DFT results

According to r2SCAN, GdCu₅ [No. 191] has an average Bader volume of Gd of 17.3 Å^3 and an average Bader volume of Cu of 14.2 Å^3.

According to r2SCAN, CoTa₃S₆ [No. 182] has an average Bader volume of Co of 10.4 Å^3, an average Bader volume of Ta of 13.0 Å^3 and an average Bader volume of S of 20.7 Å^3.

According to r2SCAN+rVV10, C₆H₅CuN₄O₂S [No. 14] has an average Bader volume of Cu of 13.3 Å^3, an average Bader volume of C of 9.5 Å^3, an average Bader volume of O of 15.7 Å^3, an average Bader volume of N of 13.4 Å^3, an average Bader volume of H of 4.7 Å^3 and an average Bader volume of S of 24.3 Å^3.

According to r2SCAN, Ca₂Pd₃CuSn₄ [No. 115] has an average Bader volume of Ca of 15.2 Å^3, an average Bader volume of Pd of 24.5 Å^3, an average Bader volume of Cu of 17.9 Å^3 and an average Bader volume of Sn of 24.6 Å^3.

According to r2SCAN+rVV10, Rb₂PbI₂F₂ [No. 139] has an average Bader volume of Rb of 27.5 Å^3, an average Bader volume of Pb of 22.8 Å^3, an average Bader volume of I of 52.5 Å^3 and an average Bader volume of F of 17.5 Å^3.

At the r2SCAN+rVV10 level, KTlS [P21/m] shows an average Bader volume of K of 21.7 Å^3, an average Bader volume of Tl of 34.9 Å^3 and an average Bader volume of S of 35.3 Å^3.

According to r2SCAN, Y₂HfAlN [No. 123] has an average Bader volume of Y of 16.2 Å^3, an average Bader volume of Hf of 21.2 Å^3, an average Bader volume of Al of 32.6 Å^3 and an average Bader volume of N of 13.9 Å^3.

According to r2SCAN, UCuPO [No. 129] has an average Bader volume of U of 17.4 Å^3, an average Bader volume of Cu of 11.7 Å^3, an average Bader volume of P of 19.5 Å^3 and an average Bader volume of O of 10.8 Å^3.

According to r2SCAN, Y₃Mg₄Rh₄ [No. 71] has an average Bader volume of Y of 16.3 Å^3, an average Bader volume of Mg of 6.9 Å^3 and an average Bader volume of Rh of 35.9 Å^3.

According to r2SCAN, Ti₃PdN [No. 221] has an average Bader volume of Ti of 10.2 Å^3, an average Bader volume of Pd of 26.6 Å^3 and an average Bader volume of N of 11.2 Å^3.

According to r2SCAN+rVV10, Rb₄Pa₃USe₈ [No. 166] has an average Bader volume of Rb of 27.9 Å^3, an average Bader volume of Pa of 23.0 Å^3, an average Bader volume of U of 22.8 Å^3 and an average Bader volume of Se of 36.1 Å^3.

At the r2SCAN level, Y3Co2Si7 [Cmmm] shows an average Bader volume of Y of 14.3 Å^3, an average Bader volume of Co of 14.9 Å^3 and an average Bader volume of Si of 17.8 Å^3.

According to r2SCAN, Nb₃Cr₈Al [No. 160] has an average Bader volume of Nb of 14.8 Å^3, an average Bader volume of Cr of 13.3 Å^3 and an average Bader volume of Al of 10.5 Å^3.

At the r2SCAN level, SrPd₂Al₃ [No. 63] shows an average Bader volume of Sr of 20.1 Å^3, an average Bader volume of Pd of 28.3 Å^3 and an average Bader volume of Al of 13.3 Å^3.

At the r2SCAN level, Ca₂Pt₄Ge₃Si [No. 115] shows an average Bader volume of Ca of 13.4 Å^3, an average Bader volume of Pt of 24.1 Å^3, an average Bader volume of Ge of 15.9 Å^3 and an average Bader volume of Si of 13.3 Å^3.

At the r2SCAN level, Y3MgPt8 [R3m] shows an average Bader volume of Y of 14.6 Å^3, an average Bader volume of Mg of 6.9 Å^3 and an average Bader volume of Pt of 21.1 Å^3.

At the r2SCAN level, Ir₂TaIn [No. 123] shows an average Bader volume of Ir of 19.3 Å^3, an average Bader volume of Ta of 12.3 Å^3 and an average Bader volume of In of 14.5 Å^3.

At the r2SCAN+rVV10 level, La₃MnS₆ [No. 36] shows an average Bader volume of La of 21.2 Å^3, an average Bader volume of Mn of 13.2 Å^3 and an average Bader volume of S of 30.4 Å^3.

At the r2SCAN level, Ti₄SiC₂ [No. 63] shows an average Bader volume of Ti of 9.8 Å^3, an average Bader volume of Si of 22.4 Å^3 and an average Bader volume of C of 13.5 Å^3.

At the r2SCAN level, Ba₃Si₂₃ [No. 223] shows an average Bader volume of Ba of 26.4 Å^3 and an average Bader volume of Si of 20.1 Å^3.

According to r2SCAN, Mg₄Pt₅Zn [No. 123] has an average Bader volume of Mg of 5.1 Å^3, an average Bader volume of Pt of 24.3 Å^3 and an average Bader volume of Zn of 10.1 Å^3.

At the r2SCAN level, K₂TlLaF₈ [No. 10] shows an average Bader volume of K of 18.2 Å^3, an average Bader volume of Tl of 14.8 Å^3, an average Bader volume of La of 18.1 Å^3 and an average Bader volume of F of 14.8 Å^3.

According to r2SCAN+rVV10, C₁₅H₁₁I₂MnN₃ [No. 15] has an average Bader volume of Mn of 13.2 Å^3, an average Bader volume of C of 10.3 Å^3, an average Bader volume of N of 13.6 Å^3, an average Bader volume of H of 6.4 Å^3 and an average Bader volume of I of 53.5 Å^3.

According to r2SCAN, Ni3Ir2Ga3 [Cmmm] has an average Bader volume of Ni of 11.3 Å^3, an average Bader volume of Ir of 17.9 Å^3 and an average Bader volume of Ga of 10.6 Å^3.